Relaxed structures from a DFT study of C on Si's site near the interface of nitrided SiO2 on the polar faces of 4H-SiC

They can include metastable forms and reference structures, such as a clean host or a free molecule. Learned potentials proposed many of the starting structures, and made any amorphous part.

A periodic cell (C84H3N13O62Si121, charge -1, net moment 1 μB), relaxed in r2SCAN:
283
Lattice="11.0972 0 0 -0.4268 11.089 0 -0.4669 -0.38 26.8402" pbc="T T T"
C 10.105 2.808 0.647
C 2.091 1.992 0.733
C 3.299 7.222 0.716
C 0.213 7.857 0.701
C 7.978 0.537 0.783
C 1.209 4.979 0.843
C 6.35 6.452 0.762
N 5.018 1.29 0.94
N 8.387 8.7 0.925
N 5.41 9.478 0.913
N 2.462 10.165 0.946
N 10.566 10.879 0.893
N 7.112 3.514 0.988
N 4.21 4.206 0.978
N 9.263 5.748 0.995
Si 9.666 1.01 1.266
Si 6.748 1.756 1.342
Si 5.042 7.786 1.313
Si 2.001 8.475 1.345
Si 10.051 9.212 1.3
Si 7.121 9.955 1.323
Si 1.588 0.247 1.351
Si 3.801 2.507 1.4
Si 0.75 3.238 1.362
Si 8.79 4.032 1.364
Si 5.871 4.689 1.427
Si 2.951 5.435 1.413
Si 8.063 7.005 1.413
Si 4.16 10.679 1.375
Si -0.155 6.17 1.47
C 9.718 1.065 3.223
C 5.002 7.698 3.228
C 2.002 8.432 3.244
C 10.14 9.171 3.223
C 1.596 0.315 3.252
C 6.709 1.795 3.273
C 3.733 2.528 3.285
C 0.745 3.261 3.254
C 8.856 4.004 3.264
C 5.87 4.761 3.303
C 2.889 5.496 3.288
C -0.109 6.216 3.323
C 7.993 6.977 3.293
C 7.131 9.917 3.261
C 4.153 10.665 3.269
Si 6.296 0.072 3.892
Si 3.302 0.804 3.897
Si 0.308 1.537 3.877
Si 8.423 2.273 3.873
Si 5.45 3.022 3.911
Si 2.455 3.761 3.894
Si 10.555 4.485 3.904
Si 7.58 5.247 3.905
Si 4.595 5.991 3.905
Si 1.6 6.721 3.905
Si 9.701 7.473 3.907
Si 6.712 8.216 3.894
Si 3.723 8.941 3.874
Si 0.732 9.679 3.876
Si 8.846 10.425 3.85
C 6.288 0.083 5.803
C 3.305 0.822 5.798
C 0.321 1.558 5.784
C 8.428 2.297 5.786
C 5.443 3.046 5.806
C 2.454 3.783 5.791
C 10.562 4.513 5.797
C 7.575 5.263 5.801
C 4.59 6.006 5.8
C 1.6 6.739 5.803
C 9.702 7.484 5.801
C 6.707 8.214 5.802
C 3.725 8.95 5.789
C 0.742 9.687 5.783
C 8.853 10.427 5.77
Si 1.597 0.324 6.4
Si 9.707 1.061 6.389
Si 6.722 1.81 6.413
Si 3.739 2.554 6.408
Si 0.749 3.284 6.404
Si 8.849 4.028 6.4
Si 5.867 4.773 6.42
Si 2.886 5.511 6.411
Si -0.115 6.25 6.405
Si 7.994 6.99 6.42
Si 5.006 7.728 6.425
Si 2.021 8.464 6.422
Si 10.131 9.209 6.411
Si 7.143 9.944 6.408
Si 4.156 10.68 6.417
C 1.6 0.33 8.29
C 9.707 1.07 8.28
C 6.722 1.828 8.313
C 3.745 2.57 8.296
C 0.752 3.303 8.296
C 8.845 4.054 8.283
C 5.864 4.79 8.317
C 2.891 5.527 8.3
C -0.117 6.272 8.291
C 7.999 7.006 8.321
C 5.004 7.741 8.324
C 2.019 8.475 8.33
C 10.135 9.223 8.314
C 7.143 9.957 8.312
C 4.153 10.692 8.322
Si 8.002 0.597 8.932
Si 5.011 1.335 8.939
Si 2.048 2.047 8.892
Si 10.11 2.806 8.867
Si 7.148 3.561 8.933
Si 4.159 4.296 8.947
Si 1.178 5.063 8.893
Si 9.285 5.772 8.933
Si 6.289 6.516 8.948
Si 8.428 8.739 8.943
Si 5.435 9.464 8.949
Si -0.527 10.95 8.934
Si 3.3 7.246 8.961
Si 0.307 7.987 8.954
Si 2.445 10.202 8.96
C 10.104 2.821 10.721
C -0.091 -0.116 10.846
C 8.004 0.617 10.836
C 5.006 1.35 10.841
C 2.06 2.052 10.761
C 7.155 3.583 10.833
C 1.18 5.091 10.762
C 9.289 5.788 10.843
C 6.293 6.533 10.849
C 8.432 8.763 10.845
C 4.162 4.315 10.864
C 3.293 7.255 10.877
C 0.297 7.999 10.872
C 5.43 9.47 10.855
C 2.44 10.21 10.881
Si 0.748 3.319 11.161
Si 9.728 1.129 11.431
Si 6.714 1.86 11.44
Si 8.882 4.054 11.435
Si 8.008 7.035 11.447
Si 1.606 0.379 11.509
Si 3.721 2.588 11.468
Si 5.883 4.811 11.477
Si 2.858 5.527 11.498
Si -0.105 6.263 11.501
Si 5.001 7.743 11.496
Si 1.999 8.48 11.504
Si 10.138 9.265 11.483
Si 7.135 9.987 11.46
Si 4.157 10.712 11.472
C 0.752 3.328 12.889
C 9.745 1.169 13.328
C 6.699 1.888 13.312
C 8.019 7.061 13.32
C 3.709 2.616 13.383
C 8.919 4.058 13.356
C 5.924 4.841 13.392
C 2.838 5.506 13.447
C 4.983 7.732 13.42
C 1.98 8.485 13.399
C 10.136 9.312 13.4
C 7.127 10.011 13.353
C 4.155 10.712 13.371
C 1.611 0.418 13.512
C -0.113 6.253 13.471
Si 0.373 1.839 13.91
Si 8.428 2.367 13.9
Si 2.229 3.737 13.905
Si -0.36 4.383 13.911
Si 7.681 5.335 13.936
Si 8.827 10.554 13.938
Si 6.274 0.168 13.958
Si 3.356 0.895 14.016
Si 5.446 3.146 13.995
Si 4.571 5.979 14.042
Si 9.695 7.591 13.985
Si 6.714 8.267 13.98
Si 3.696 8.986 13.952
Si 1.581 6.737 14.117
Si 0.736 9.75 14.1
C 0.741 3.304 15.212
O 8.431 2.224 15.537
H 6.72 8.261 15.463
O 3.676 0.999 15.639
O 7.965 5.461 15.559
O 3.493 8.952 15.578
O 8.592 10.751 15.576
N 6.337 0.449 15.709
O 4.586 5.747 15.686
N 9.521 7.808 15.703
N 5.418 3.162 15.764
N 1.631 6.815 15.907
N 0.748 9.46 15.864
Si 7.975 0.79 16.162
Si 5.09 1.517 16.294
H 0.723 3.282 16.302
Si 2.149 8.455 16.346
Si 8.97 6.36 16.459
Si 5.005 4.569 16.732
Si -0.627 8.832 16.749
O 10.337 5.498 16.79
Si 0.604 6.306 17.234
O 8.069 0.946 17.729
O 3.82 3.985 17.718
O 8.151 6.848 17.736
O 6.012 5.315 17.802
O 0.059 7.756 17.768
O 4.885 1.598 17.901
O 2.666 8.417 17.868
O 9.722 9.723 17.897
Si 6.792 6.536 18.542
Si 3.904 2.663 18.665
O 1.153 5.723 18.669
O 5.93 7.899 18.723
O 0.178 0.714 18.902
O 2.45 2.002 18.899
O 5.917 10.577 19.133
Si 7.579 0.534 19.192
O 1.993 10.442 19.286
Si 9.893 10.537 19.288
Si 2.513 8.915 19.389
Si 1.67 0.762 19.552
Si 5.571 9.107 19.755
O 8.862 -0.18 19.858
O 7.333 1.931 19.948
O 7.361 6.17 20.002
O 4.521 3.014 20.097
O 10.136 6.449 20.11
Si 0.687 6.471 20.078
O 3.985 8.964 20.084
O 1.494 7.902 20.155
O 8.811 4.146 20.535
Si 8.772 5.766 20.692
O -0.524 9.908 20.653
Si 7.859 2.961 21.088
O 6.497 9.034 21.083
O 1.469 0.86 21.166
O 1.129 5.685 21.429
Si 5.057 2.744 21.584
O 6.476 3.519 21.741
Si 0.543 -0.292 21.877
O 5.317 1.151 21.863
O 8.746 2.193 22.167
O 8.608 6.208 22.224
O 3.934 3.215 22.621
Si 6.759 9.536 22.605
O 10.564 0.432 22.817
O 1.019 9.871 22.85
O 8.073 -0.224 22.865
Si 1.259 5.743 23.047
Si 5.098 0.308 23.228
Si 9.099 0.995 23.174
O 5.29 9.925 23.172
O 7.435 8.318 23.367
O 3.543 0.194 23.504
Si 7.751 6.743 23.47
O 2.286 6.913 23.481
O 1.842 4.339 23.572
O 6.388 5.887 23.604
O -0.144 6.001 23.779
Si 3.249 3.689 24.004
Si 1.949 10.343 24.093
O 5.935 1.079 24.459
C 5.971 2.402 24.518
O 9.076 1.659 24.656
O 4.214 4.78 24.688
O 4.574 7.391 24.683
Si 5.316 5.949 24.805
O 8.62 6.601 24.802
Si 2.975 7.543 24.797
O 2.571 9.092 24.865
O 6.756 3.117 25.032
O 1.577 0.176 25.134
O 2.915 2.494 25.052
Si 10.037 5.928 25.118
O 0.328 2.458 25.232
O 9.731 4.329 25.351
Si 9.873 2.719 25.631
Si 1.65 1.69 25.713
O 2.528 6.725 26.126
O -0.306 6.99 26.142
O 6.125 5.9 26.189
H 0.774 4.636 26.591

A periodic cell (C84H3N13O62Si121, charge -1, net moment 1 μB), relaxed in r2SCAN:
283
Lattice="11.0972 0 0 -0.4268 11.089 0 -0.4669 -0.38 26.8402" pbc="T T T"
C 2.004 2.022 0.703
C 10.069 2.879 0.743
C 3.281 7.255 0.714
C 0.2 7.909 0.715
C 7.951 0.573 0.793
C 6.329 6.471 0.783
N 4.98 1.319 0.933
C 1.198 5.012 0.876
N 8.361 8.727 0.936
N 5.385 9.508 0.915
N 2.428 10.203 0.95
N 10.525 10.915 0.908
N 7.081 3.549 0.982
N 4.179 4.235 0.98
N 9.233 5.779 1.021
Si 9.631 1.05 1.292
Si 6.712 1.789 1.336
Si 5.021 7.815 1.317
Si 10.023 9.247 1.314
Si 7.096 9.987 1.328
Si 1.544 0.278 1.357
Si 3.751 2.533 1.367
Si 0.717 3.278 1.404
Si 8.745 4.077 1.421
Si 5.837 4.713 1.44
Si 2.933 5.467 1.428
Si 8.037 7.035 1.432
Si 1.981 8.512 1.352
Si 4.13 10.71 1.373
Si -0.178 6.205 1.477
C 9.689 1.093 3.241
C 4.98 7.723 3.233
C 1.982 8.457 3.249
C 10.113 9.197 3.234
C 1.566 0.341 3.257
C 6.678 1.822 3.272
C 3.694 2.55 3.268
C 0.72 3.289 3.283
C 8.818 4.037 3.301
C 5.84 4.783 3.314
C 2.868 5.523 3.301
C -0.134 6.246 3.331
C 7.966 7.004 3.309
C 7.106 9.944 3.266
C 4.127 10.69 3.27
Si 6.269 0.098 3.893
Si 3.274 0.828 3.895
Si 0.281 1.561 3.891
Si 8.389 2.298 3.887
Si 5.414 3.043 3.908
Si 2.432 3.785 3.904
Si 10.528 4.515 3.92
Si 7.545 5.276 3.926
Si 4.571 6.016 3.914
Si 1.578 6.746 3.912
Si 9.675 7.498 3.917
Si 6.686 8.243 3.902
Si 3.701 8.966 3.878
Si 0.707 9.703 3.88
Si 8.819 10.449 3.861
C 6.264 0.102 5.804
C 3.281 0.84 5.798
C 0.297 1.575 5.793
C 8.401 2.314 5.796
C 5.415 3.062 5.806
C 2.432 3.8 5.798
C 10.538 4.532 5.808
C 7.547 5.283 5.815
C 4.567 6.025 5.808
C 1.577 6.756 5.809
C 9.678 7.501 5.809
C 6.683 8.233 5.809
C 3.702 8.968 5.791
C 0.719 9.704 5.786
C 8.828 10.445 5.777
Si 1.574 0.34 6.402
Si 9.682 1.078 6.396
Si 6.695 1.827 6.417
Si 3.715 2.569 6.412
Si 0.726 3.301 6.41
Si 8.823 4.045 6.408
Si 5.84 4.788 6.426
Si 2.864 5.527 6.416
Si -0.138 6.268 6.412
Si 7.969 7.008 6.428
Si 4.983 7.745 6.429
Si 1.999 8.481 6.424
Si 10.108 9.226 6.415
Si 7.119 9.962 6.412
Si 4.132 10.697 6.417
C 1.579 0.34 8.29
C 9.685 1.08 8.284
C 6.699 1.838 8.316
C 3.724 2.579 8.299
C 0.731 3.313 8.3
C 8.823 4.063 8.289
C 5.842 4.797 8.322
C 2.871 5.535 8.303
C -0.138 6.281 8.296
C 7.977 7.016 8.326
C 4.984 7.75 8.326
C 1.999 8.485 8.331
C 10.114 9.233 8.316
C 7.12 9.968 8.314
C 4.131 10.702 8.322
Si 7.981 0.605 8.934
Si 4.99 1.343 8.94
Si 2.028 2.056 8.893
Si 10.089 2.814 8.87
Si 7.126 3.569 8.937
Si 1.158 5.07 8.896
Si 9.264 5.78 8.937
Si 6.267 6.522 8.95
Si 8.407 8.747 8.943
Si 5.414 9.472 8.949
Si -0.548 10.96 8.935
Si 4.138 4.303 8.951
Si 3.281 7.254 8.961
Si 0.287 7.996 8.953
Si 2.424 10.211 8.958
C 10.086 2.822 10.725
C -0.109 -0.113 10.845
C 7.986 0.619 10.837
C 4.988 1.351 10.841
C 2.042 2.054 10.76
C 7.137 3.583 10.837
C 1.163 5.091 10.763
C 9.271 5.787 10.844
C 6.274 6.531 10.85
C 8.413 8.764 10.841
C 4.145 4.313 10.867
C 3.277 7.254 10.874
C 0.279 8 10.868
C 5.41 9.47 10.854
C 2.421 10.213 10.875
Si 0.731 3.32 11.162
Si 9.709 1.129 11.433
Si 6.697 1.86 11.441
Si 8.864 4.052 11.441
Si 7.99 7.035 11.444
Si 1.589 0.381 11.506
Si 3.703 2.587 11.47
Si 5.865 4.809 11.482
Si 2.843 5.526 11.498
Si -0.122 6.262 11.496
Si 4.985 7.739 11.495
Si 1.983 8.48 11.493
Si 10.119 9.265 11.475
Si 7.117 9.985 11.455
Si 4.137 10.713 11.466
C 0.737 3.322 12.889
C 9.729 1.163 13.331
C 6.684 1.879 13.312
C 8.002 7.054 13.313
C 7.111 10.002 13.345
C 3.692 2.607 13.386
C 8.903 4.048 13.364
C 5.909 4.83 13.399
C 2.827 5.497 13.445
C 4.971 7.719 13.419
C 1.97 8.478 13.382
C 10.119 9.305 13.385
C 4.137 10.707 13.362
C 1.596 0.413 13.505
C -0.127 6.247 13.46
Si 6.255 0.156 13.945
Si 0.358 1.832 13.908
Si 8.41 2.355 13.912
Si 2.214 3.73 13.905
Si -0.374 4.377 13.912
Si 7.667 5.329 13.936
Si 3.687 8.978 13.934
Si 8.811 10.544 13.931
Si 3.34 0.885 14.022
Si 5.429 3.129 13.994
Si 9.681 7.583 13.966
Si 6.7 8.259 13.976
Si 4.558 5.965 14.056
Si 1.569 6.729 14.096
Si 0.723 9.743 14.072
C 0.73 3.295 15.211
H 6.71 8.255 15.459
O 3.656 0.981 15.649
O 8.404 2.191 15.551
O 7.958 5.463 15.555
O 3.496 8.942 15.56
O 8.571 10.724 15.568
N 6.309 0.415 15.691
O 4.578 5.708 15.702
N 9.513 7.798 15.68
N 5.399 3.125 15.761
N 0.746 9.444 15.824
N 1.634 6.805 15.88
Si 7.942 0.748 16.158
Si 5.078 1.484 16.302
H 0.713 3.27 16.301
Si 2.139 8.45 16.3
Si 8.981 6.35 16.446
Si 5.045 4.53 16.736
O 10.347 5.472 16.741
Si -0.615 8.809 16.708
Si 0.608 6.284 17.196
O 7.977 0.855 17.726
O 6.134 5.231 17.737
O 0.035 7.718 17.734
O 3.947 3.978 17.831
O 8.203 6.838 17.75
O 2.604 8.455 17.828
O 9.802 9.741 17.846
O 4.937 1.555 17.921
Si 6.852 6.441 18.532
O 1.161 5.708 18.631
O 5.918 7.753 18.706
O 0.279 0.744 18.814
Si 4.031 2.64 18.753
O 2.536 2.063 18.923
Si 7.632 0.413 19.22
Si 10.037 10.547 19.226
Si 2.464 8.931 19.349
O 6.029 10.392 19.289
O 2.066 10.498 19.318
Si 1.733 0.828 19.532
O 9.013 -0.185 19.774
Si 5.518 8.917 19.767
O 7.36 1.806 19.979
O 7.407 5.999 19.976
Si 0.677 6.466 20.027
O 3.929 8.872 20.013
O 10.131 6.362 20.099
O 1.425 7.925 20.091
O 4.643 2.872 20.222
O 8.917 3.993 20.57
O -0.326 9.923 20.574
Si 8.807 5.615 20.696
O 1.466 0.981 21.134
Si 7.993 2.779 21.115
O 6.189 8.586 21.188
O 1.173 5.738 21.383
Si 5.211 2.638 21.719
O 6.661 3.376 21.845
Si 0.337 10.765 21.83
O 8.978 1.881 22.03
O 5.494 1.07 22.064
O 7.8 10.411 22.118
O 8.617 6.026 22.235
Si 6.739 9.275 22.532
O 1.493 10.059 22.725
O 10.671 0.064 22.837
Si 9.123 0.468 22.798
O 4.112 3.117 22.791
Si 1.325 5.816 22.99
O 1.917 4.392 23.431
O 2.358 6.966 23.45
O 7.451 8.139 23.377
O 5.582 9.978 23.407
Si 5.471 0.397 23.549
Si 7.772 6.572 23.485
O 6.413 5.712 23.663
O -0.061 6.114 23.75
O 3.939 0.312 24.007
Si 3.229 3.679 24.024
Si 2.211 10.45 24.147
O 8.562 0.585 24.335
C 7.681 1.644 24.388
O 6.363 1.313 24.613
O 4.623 7.333 24.663
O 4.207 4.71 24.789
Si 5.321 5.878 24.839
O 8.662 6.494 24.806
Si 3.031 7.558 24.794
O 2.67 9.11 24.89
O 2.616 2.59 25.049
O 1.597 0.173 25.061
O 8.196 2.673 25.097
Si 10.158 6.035 25.113
O -0.077 2.127 25.175
O 10.053 4.46 25.487
Si 1.417 1.665 25.667
Si 9.706 2.898 25.773
O 2.548 6.743 26.116
O -0.279 7.136 26.133
O 6.137 5.875 26.22
H 0.777 4.652 26.628

A periodic cell (C84H3N13O62Si121, charge -2), relaxed in r2SCAN:
283
Lattice="11.0972 0 0 -0.4268 11.089 0 -0.4669 -0.38 26.8402" pbc="T T T"
C 10.098 2.809 0.668
C 3.289 7.241 0.716
C 0.194 7.859 0.71
C 7.965 0.542 0.81
C 2.079 2.004 0.775
C 6.338 6.463 0.784
C 1.199 4.984 0.86
N 8.375 8.704 0.946
N 5.398 9.487 0.936
N 10.555 10.885 0.915
N 5.004 1.295 0.973
N 7.103 3.522 1.007
N 4.202 4.213 1.011
N 9.248 5.749 1.018
N 2.45 10.17 0.967
Si 9.656 1.02 1.279
Si 5.028 7.796 1.326
Si 10.04 9.217 1.312
Si 7.108 9.961 1.339
Si 1.578 0.257 1.364
Si 6.731 1.759 1.352
Si 3.789 2.513 1.423
Si 0.735 3.242 1.379
Si 8.788 4.031 1.378
Si 5.859 4.697 1.447
Si 2.941 5.445 1.415
Si 8.051 7.009 1.43
Si 1.986 8.481 1.352
Si 4.145 10.686 1.388
Si -0.168 6.173 1.478
C 9.706 1.068 3.245
C 4.988 7.703 3.245
C 10.126 9.174 3.241
C 1.582 0.318 3.272
C 6.696 1.8 3.292
C 3.722 2.534 3.311
C 0.731 3.267 3.277
C 8.844 4.007 3.284
C 5.859 4.765 3.325
C 2.876 5.504 3.299
C -0.123 6.22 3.338
C 7.98 6.981 3.313
C 1.986 8.436 3.259
C 7.118 9.92 3.281
C 4.139 10.668 3.289
Si 6.281 0.076 3.906
Si 3.288 0.808 3.913
Si 0.295 1.541 3.893
Si 8.41 2.276 3.889
Si 5.437 3.026 3.93
Si 2.441 3.767 3.908
Si 10.543 4.489 3.92
Si 7.568 5.25 3.922
Si 4.58 5.995 3.918
Si 1.585 6.725 3.917
Si 9.688 7.476 3.921
Si 6.697 8.219 3.909
Si 3.707 8.945 3.888
Si 0.718 9.683 3.89
Si 8.833 10.428 3.865
C 6.273 0.085 5.82
C 3.29 0.824 5.817
C 0.307 1.56 5.803
C 8.414 2.299 5.805
C 5.429 3.048 5.826
C 2.439 3.786 5.808
C 10.547 4.515 5.816
C 7.56 5.265 5.819
C 4.574 6.008 5.817
C 1.585 6.741 5.819
C 9.687 7.485 5.818
C 6.691 8.215 5.82
C 3.709 8.952 5.806
C 0.726 9.688 5.8
C 8.838 10.428 5.788
Si 1.581 0.325 6.415
Si 9.692 1.062 6.404
Si 6.707 1.812 6.429
Si 3.723 2.556 6.423
Si 0.734 3.287 6.419
Si 8.834 4.029 6.416
Si 5.852 4.775 6.436
Si 2.871 5.513 6.426
Si -0.13 6.252 6.42
Si 7.979 6.991 6.436
Si 4.989 7.729 6.44
Si 2.005 8.465 6.437
Si 10.116 9.21 6.426
Si 7.128 9.945 6.422
Si 4.14 10.681 6.432
C 1.583 0.329 8.306
C 9.69 1.069 8.296
C 6.705 1.827 8.329
C 3.728 2.57 8.313
C 0.735 3.303 8.312
C 8.828 4.053 8.3
C 5.847 4.789 8.335
C 2.874 5.527 8.317
C -0.134 6.271 8.309
C 7.982 7.005 8.338
C 4.987 7.74 8.341
C 2.002 8.474 8.347
C 10.118 9.222 8.331
C 7.125 9.956 8.327
C 4.135 10.691 8.338
Si 7.985 0.595 8.947
Si 2.031 2.046 8.907
Si 10.094 2.804 8.882
Si 7.131 3.56 8.948
Si 1.161 5.062 8.911
Si -0.545 10.949 8.95
Si 4.994 1.334 8.954
Si 4.142 4.296 8.964
Si 9.268 5.771 8.951
Si 6.271 6.515 8.965
Si 3.283 7.246 8.979
Si 0.29 7.986 8.971
Si 8.411 8.737 8.958
Si 5.417 9.462 8.965
Si 2.427 10.201 8.975
C 10.087 2.817 10.735
C 7.986 0.613 10.85
C 2.04 2.049 10.775
C 7.137 3.579 10.847
C 1.162 5.089 10.78
C -0.11 -0.12 10.86
C 4.987 1.346 10.855
C 4.143 4.311 10.881
C 9.272 5.785 10.861
C 6.273 6.53 10.867
C 3.274 7.252 10.895
C 0.278 7.996 10.889
C 8.412 8.76 10.859
C 5.41 9.467 10.871
C 2.42 10.208 10.895
Si 0.73 3.316 11.177
Si 9.709 1.124 11.446
Si 1.586 0.376 11.526
Si 6.696 1.855 11.453
Si 3.701 2.584 11.483
Si 8.865 4.049 11.451
Si 5.865 4.806 11.494
Si 2.839 5.525 11.519
Si -0.122 6.26 11.523
Si 7.99 7.032 11.465
Si 4.981 7.74 11.517
Si 1.979 8.478 11.524
Si 10.117 9.26 11.499
Si 7.115 9.983 11.475
Si 4.136 10.709 11.488
C 0.733 3.325 12.904
C 9.726 1.163 13.34
C 6.679 1.88 13.321
C 7.998 7.056 13.335
C 3.687 2.608 13.394
C 8.902 4.05 13.366
C 5.905 4.832 13.406
C 4.961 7.728 13.441
C 1.958 8.484 13.415
C 10.11 9.305 13.409
C 7.104 10.005 13.366
C 4.133 10.707 13.383
C 1.589 0.412 13.523
C 2.819 5.502 13.468
C -0.129 6.251 13.495
Si 0.354 1.833 13.924
Si 8.407 2.358 13.913
Si 2.21 3.731 13.921
Si -0.378 4.378 13.931
Si 7.665 5.326 13.948
Si 6.249 0.162 13.973
Si 3.333 0.888 14.034
Si 5.425 3.132 14.006
Si 9.673 7.588 14.009
Si 6.694 8.261 13.999
Si 3.671 8.984 13.975
Si 8.805 10.547 13.951
Si 4.555 5.971 14.063
Si 1.568 6.741 14.147
Si 0.704 9.747 14.116
C 0.723 3.292 15.227
O 8.407 2.208 15.546
H 6.702 8.257 15.48
O 7.967 5.444 15.562
O 3.459 8.966 15.598
O 8.57 10.737 15.586
N 6.306 0.438 15.717
O 3.647 0.986 15.654
O 4.581 5.732 15.701
N 9.492 7.805 15.723
N 5.392 3.135 15.763
N 1.635 6.837 15.933
N 0.696 9.465 15.871
Si 7.946 0.774 16.174
Si 5.058 1.503 16.323
H 0.706 3.266 16.316
Si 2.106 8.498 16.377
Si 8.974 6.338 16.469
Si 4.984 4.532 16.736
O 10.352 5.481 16.765
Si 10.432 8.83 16.789
Si 0.603 6.298 17.247
O 8.027 0.918 17.73
O 3.775 3.981 17.701
O 6.048 5.199 17.782
O 8.158 6.785 17.755
O 0.029 7.73 17.773
O 4.85 1.615 17.927
O 2.557 8.59 17.904
O 9.717 9.684 17.971
Si 6.784 6.444 18.529
O 5.849 7.765 18.59
Si 3.851 2.681 18.692
O 1.152 5.722 18.679
O 0.184 0.668 18.859
O 2.403 2.009 18.888
O 5.903 10.462 19.081
Si 7.535 0.458 19.185
Si 9.899 10.535 19.367
Si 2.468 8.972 19.474
Si 1.604 0.828 19.643
O 2.016 10.519 19.56
Si 5.559 8.97 19.661
O 8.834 -0.214 19.835
O 7.24 1.849 19.92
O 7.342 6.084 19.991
O 4.407 3.106 20.128
O 10.107 6.365 20.117
Si 0.659 6.465 20.09
O 3.984 8.863 20.055
O 1.426 7.918 20.16
O 8.785 4.019 20.45
Si 8.749 5.628 20.67
O -0.515 10.047 20.781
O 6.603 8.74 20.866
Si 7.82 2.855 21.065
O 1.241 1.148 21.188
O 1.132 5.697 21.435
Si 5.025 2.722 21.575
O 5.164 1.116 21.702
O 6.455 3.482 21.688
Si 0.45 -0.05 22.034
O 8.682 2.068 22.13
O 8.585 5.964 22.23
Si 6.837 9.323 22.37
O 7.915 10.486 22.534
O 4.061 3.21 22.76
O 5.355 9.824 22.783
O 1.276 10.296 22.806
O 10.419 0.473 23.019
Si 1.279 5.743 23.05
Si 5.512 0.305 23.097
Si 8.685 0.876 23.256
O 7.363 8.113 23.259
Si 7.726 6.577 23.44
O 1.87 4.331 23.534
O 2.311 6.909 23.483
O 6.337 5.776 23.63
O 6.866 0.934 23.694
O -0.117 6.005 23.797
O 4.064 0.27 23.859
Si 3.266 3.718 24.056
Si 2.257 10.537 24.083
O 9.003 1.659 24.719
O 4.593 7.43 24.707
O 4.152 4.851 24.781
Si 5.294 5.978 24.833
O 8.604 6.513 24.778
Si 2.988 7.594 24.779
O 2.613 9.134 24.779
O 6.993 3.474 24.879
C 6.113 2.796 25.087
Si 10.043 5.9 25.117
O 1.812 0.233 25.185
O 2.905 2.605 25.16
O 0.324 2.4 25.262
O 9.791 4.308 25.389
Si 9.865 2.673 25.617
Si 1.681 1.722 25.754
O 2.504 6.812 26.129
O 6.122 5.92 26.214
O -0.346 6.989 26.156
H 0.751 4.626 26.607
